First-principles data

rutile germanium dioxide, point defect Nb(Ge) by r²SCAN with HSE06 band edges (remark: a further charge may be stable; this method missed its lab check) -> highest stable defect charge state 1 e, q_min (lowest stable charge state) 0.00 e
rhombohedral lanthanum aluminate, point defect Nb(La) by r²SCAN with HSE06 band edges (remark: a further charge may be stable) -> highest stable defect charge state 2 e, q_min (lowest stable charge state) -1 e
ordered Ga0.875Al0.125As (F-43m), point defect Sb(Ga), atomically ordered alloy, substitution at the 4a Wyckoff site, 4 neighbouring As atoms, average site–As distance 2.46 Å by hybrid DFT (HSE06) (remark: a further charge may be stable) -> highest stable defect charge state 2 e, q_min (lowest stable charge state) 0.00 e
sphalerite-type cadmium telluride, point defect K(Cd) by DD-RSH-CAM (remark: a lower state may be missing; a further charge may be stable; this method missed its lab check) -> highest stable defect charge state 1 e, q_min (lowest stable charge state) -1 e
Ga3AlP4 (P-43m), Ni on Al's site, an ordered alloy by DD-RSH-CAM (remark: this method missed its lab check) -> highest stable defect charge state 0.00 e, q_min (lowest stable charge state) -1 e
tetragonal BaTiO3 (P4mm), Mn on Ba's site by DD-RSH-CAM (remark: the perfect host is probably unstable at 0 K; a charge may not be stable; the carriers may be the host's own; this method missed its lab check) -> highest stable defect charge state 2 e
Mg3CdTe4 (P-43m), Ge on Mg's site, an ordered alloy by r²SCAN+rVV10 with HSE06 band edges (remark: a further charge may be stable) -> highest stable defect charge state 2 e, q_min (lowest stable charge state) 0.00 e
ordered In0.75Al0.25As (P-43m), point defect Li(Al), atomically ordered alloy by hybrid DFT (HSE06) (remark: a further charge may be stable) -> highest stable defect charge state 0.00 e, q_min (lowest stable charge state) -2 e
ordered Ga0.5Al0.5Sb (P-4m2), vanadium substitutional on Al, atomically ordered alloy by DD-RSH-CAM (remark: this method missed its lab check) -> highest stable defect charge state 0.00 e, q_min (lowest stable charge state) -1 e
luzonite-type Ga0.75Al0.25As, point defect Pb(Al), atomically ordered alloy by r²SCAN with HSE06 band edges (remark: this method missed its lab check) -> highest stable defect charge state 1 e, q_min (lowest stable charge state) 0.00 e
ordered Ga0.25Al0.75P (P-43m), point defect Ce(Al), atomically ordered alloy by r²SCAN with HSE06 band edges (remark: not checked against measurements) -> highest stable defect charge state 1 e, q_min (lowest stable charge state) 0.00 e
ordered Mg0.25Zn0.75Se (P-43m), point defect Cr(Mg), atomically ordered alloy by DD-RSH-CAM (remark: this method missed its lab check) -> highest stable defect charge state 1 e, q_min (lowest stable charge state) -1 e
ordered GeSe0.75S0.25 (P-1), point defect Y(Ge), chemically ordered alloy, 2i lattice site, coordination shell of 1 S and 2 Se with mean radius 2.53 Å by r²SCAN+rVV10 with HSE06 band edges (remark: a further charge may be stable; this method missed its lab check) -> highest stable defect charge state 1 e, q_min (lowest stable charge state) 0.00 e
InAlP2 (P-4m2), Bi on P's site by r²SCAN with HSE06 band edges -> highest stable defect charge state 1 e, q_min (lowest stable charge state) 0.00 e
ζ-niobium pentoxide, point defect Co(i) by hybrid DFT (HSE06) (remark: a lower state may be missing; the carriers may be the host's own; a charge may not be stable; a further charge may be stable; this method missed its lab check) -> highest stable defect charge state 7 e
InAl3As4 (P-43m), Rh on In's site, an ordered alloy by hybrid DFT (HSE06) (remark: a charge may not be stable) -> highest stable defect charge state 2 e, q_min (lowest stable charge state) -2 e
ordered ZnSe0.25S0.75 (P-43m), point defect Ta(i), atomically ordered alloy by hybrid DFT (HSE06) (remark: a lower state may be missing; this method missed its lab check) -> highest stable defect charge state 3 e, q_min (lowest stable charge state) -1 e
cubic strontium titanate (Pm-3m), point defect Sc(Ti) by r²SCAN with HSE06 band edges (remark: a further charge may be stable; this method missed its lab check) -> highest stable defect charge state 1 e, q_min (lowest stable charge state) -1 e
ordered Hf0.5Zr0.5O2 (Cmmm), point defect Pd(i) by hybrid DFT (HSE06) (remark: a further charge may be stable; a lower state may be missing; this method missed its lab check) -> highest stable defect charge state 4 e, q_min (lowest stable charge state) -2 e
PZT 50/50 (Pb2ZrTiO6) (R3m), point defect Se(O), occupying the 9b position, with site-to-neighbor distances to 1 Ti and 1 Zr averaging 2.05 Å by hybrid DFT (HSE06) (remark: a lower state may be missing; a further charge may be stable) -> highest stable defect charge state 6 e, q_min (lowest stable charge state) 0.00 e
As2Se3 (C2/m), interstitial Co by r²SCAN+rVV10 with HSE06 band edges (remark: a lower state may be missing; a further charge may be stable; a charge may not be stable; this method missed its lab check) -> highest stable defect charge state 3 e, q_min (lowest stable charge state) -1 e
rhombohedral bismuth selenide, point defect P(Se), 6c Wyckoff site, 3 Bi neighbors, mean distance 2.85 Å by r²SCAN+rVV10 with HSE06 band edges (remark: a further charge may be stable; a charge may not be stable; this method missed its lab check) -> highest stable defect charge state 5 e, q_min (lowest stable charge state) -1 e
zinc blende boron phosphide, point defect Gd(B) by r²SCAN with HSE06 band edges -> highest stable defect charge state 1 e, q_min (lowest stable charge state) 0.00 e
ordered In0.25Al0.75P (P-43m), point defect Fe(In), atomically ordered alloy by r²SCAN with HSE06 band edges (remark: this method missed its lab check) -> highest stable defect charge state 0.00 e, q_min (lowest stable charge state) -1 e
ordered GeSe0.25S0.75 (P-1), point defect Br(Se), atomically ordered alloy by r²SCAN+rVV10 with HSE06 band edges (remark: a further charge may be stable; this method missed its lab check) -> highest stable defect charge state 1 e, q_min (lowest stable charge state) 0.00 e
ordered AlSb0.5As0.5 (P-4m2), point defect Ge(Al), atomically ordered alloy by hybrid DFT (HSE06) (remark: a further charge may be stable; this method missed its lab check) -> highest stable defect charge state 1 e, q_min (lowest stable charge state) 0.00 e
Al4Sb3As (P-43m), Br on Sb's site, an ordered alloy by DD-RSH-CAM -> highest stable defect charge state 2 e, q_min (lowest stable charge state) 0.00 e
periclase (magnesium oxide), point defect P(O) by DD-RSH-CAM (remark: the carriers may be the host's own; a charge may not be stable; this method missed its lab check) -> highest stable defect charge state 7 e
zinc-blende ZnS (F-43m), Ag on Zn's site by r²SCAN with HSE06 band edges (remark: a further charge may be stable; this method missed its lab check) -> highest stable defect charge state 0.00 e, q_min (lowest stable charge state) -1 e
MgZnSe2 (P-4m2), Li on Mg's site, an ordered alloy by hybrid DFT (HSE06) (remark: not checked against measurements) -> highest stable defect charge state 1 e, q_min (lowest stable charge state) -1 e
magnesium aluminate spinel (Fd-3m), point defect Ti(Mg) by hybrid DFT (HSE06) (remark: a further charge may be stable; this method missed its lab check) -> highest stable defect charge state 2 e, q_min (lowest stable charge state) 0.00 e
ZB indium phosphide, point defect N(i) by r²SCAN+rVV10 with HSE06 band edges (remark: a lower state may be missing; a charge may not be stable) -> highest stable defect charge state 2 e